First-principles data

N12 run on Al1 Au1 Cd2 Se4 [I-42m] finished: elastic-constant Debye temperature TD = 187.8 K